First-principles data

| Compound | System | Functional | Remark | Result |
|---|---|---|---|---|
| substitutional In atom in the top layer of Mo(110) | - | r2SCAN+rVV10 on rescaled rev-vdW-DF2 geometries | the same calculation in rev-vdW-DF2 missed its lab check on pure metals | substitution energy (In taken from gaseous InH3 minus 3/2 H2, Mo returned to solid Mo) -3.36 eV; segregation energy (from the like site 4.4 Å deep, negative if this site is favored) -2.16 eV |
| amorphous 3:1:1 indium-gallium-zinc oxide | O atom (bonded to 3 In and 1 Ga at 1.84 to 2.35 Å), defect-free, quenched sample 2 | r2SCAN with semicore states | such values missed their lab check; a learned potential made the glass; the sign means little, as η is near 1 | quadrupole coupling C_Q of ¹⁷O 1.67 MHz |
| gaseous TaF5(OMe2) | name: (dimethyl ether)pentafluorotantalum | binary-encounter-Bethe (BEB) theory on Hartree-Fock orbitals with an ωB97M-V threshold | not checked against measurements; Hartree-Fock's electronic state may differ from DFT's | electron-impact ionization rate coefficient (Maxwellian electrons, kT = 2 eV) 4e-17 m³/s; electron-impact ionization rate coefficient (Maxwellian electrons, kT = 3 eV) 6e-16 m³/s; electron-impact ionization rate coefficient (Maxwellian electrons, kT = 5 eV) 6.8e-15 m³/s; electron-impact ionization rate coefficient (Maxwellian electrons, kT = 10 eV) 5.7e-14 m³/s |
| (101) face of alpha-cristobalite SiO2 carrying 4.9 hydroxyls per square nanometre as single silanols | C atom (in C12H30HfN3; bonded to 3 H and C; one of 6 alike) of the adsorbed product of the step O-H* + Hf(NEt2)4 → O-Hf(NEt2)3* + HNEt2, coverage 0.61 per nm² | PBEsol ΔSCF on r2SCAN+rVV10 geometries | not checked against measurements; the product may have lower forms | core-level C 1s binding-energy shift (relative to C bonded to 3 H and C in gaseous Hf(NEt2)4) -0.17 eV |